Simulation summary

Q: What does PBEsol ΔSCF on r²SCAN+rVV10 geometries give for a surface Hf atom (bonded to 5 O and N, and to Cl of the adsorbate; 1.2 Å below the adsorbate-free surface's top heavy atom) beside the adsorbed product of the step N-H* + HfCl4 → N-HfCl3* + HCl on aminated (001)-oriented monoclinic HfO2 with surface densities of 3.8 nm⁻² for bridging NH2 and 3.8 nm⁻² for bridging OH (adsorbate coverage of 0.95 per nm²) (remark: its lab check passed, but had no case like this; the surface is metastable, as it has a lower form; the product may have lower forms; less sure for a transition metal in a compound)?
A: The core-level Hf 4f7/2 binding-energy shift (relative to the substrate's own line) is -0.21 eV.